WSb2S [C2/m], (010) surface, 7.9 Å film by r²SCAN => DOS within ~0.2 eV of E_F 0.508 states/eV per atom
Zr2PdCu3In2 [P-4m2], Ag substituting for In, 1 in 8 by HSEsol => DOS within ~0.4 eV of E_F 0.247 states/eV per atom
In2Ga3AlP4Sb2 [Cm] by GGA-PBEsol => alloy formation enthalpy from the Cm parent compounds In5AlP4Sb2 and Ga5AlP4Sb2 9.504 meV atom⁻¹
BaScAgS2Se [Cmcm], (1 1 0) slab, slab thickness = 7.7 Å by HSE => specific surface energy 0.38 J m⁻²